transition-state theory on RPBE predicts that an isolated Hf adatom at the A step of stepped Co(0001) (square microfacet) (remark: the same calculation in r2SCAN+rVV10 missed its lab check on barriers) has an interlayer mass-transport rate per path, hopping mechanism, downward, at 25 °C of 0.079 s⁻¹, an interlayer mass-transport rate per path, hopping mechanism, downward, at 100 °C of 35 s⁻¹, an interlayer mass-transport rate per path, hopping mechanism, downward, at 250 °C of 36000 s⁻¹ and an interlayer mass-transport rate per path, hopping mechanism, downward, at 400 °C of 1.7e+06 s⁻¹.